Computed values

Crystal & Space group & Case & Functional & Ionization energy [eV] \\
\hline
SnGeSeTe & R3m & (11-20) surface, 10.6 Å film & vdW-DF-C09 & 4.72 \\
MgSnSTe & No. 160 & (11$\bar{2}$0)-oriented surface, 10.1 Å thick & r²SCAN & 4.56 \\
magnesium ditantalate (MgTa$_{2}$O$_{6}$) & No. 136 & (001)-oriented surface, 18.4 Å thick & LDA & 7.77 \\
SiSn & Imm2 & (010) surface, 8.4 Å film, hydrogen-capped & PBE+D3 & 4.03 \\